1. monoclinic HfO2 (P21/c), Sn on Hf's site next to a vacancy of O, on the O site with 3 Hf neighbours at a mean 2.08 Å, net spin 1 μB at charge +1 and 0 μB at charge 0: r2SCAN meta-GGA (remark: one charge is never the lowest (negative U); such energies were too low in their lab check) vertical photoluminescence energy for electron capture at charge +1 1.31 eV, vertical defect-to-conduction-band transition energy, initial charge 0 3.87 eV